Calculated properties

(100)-oriented CuSc3 surface (space group #62), 9.2-Å-thick slab; PBEsol; WF: 2.6 eV
(10-10)-oriented BiCuCa surface (space group #186), 8.0-Å-thick slab; PBEsol; WF: 4.0 eV
(010)-oriented PdHfSi surface (space group #11), 5.8-Å-thick slab; rev-vdW-DF2; WF: 4.6 eV
(100)-oriented SnZr2 surface (space group #129), 4.1-Å-thick slab; r2SCAN; WF: 3.7 eV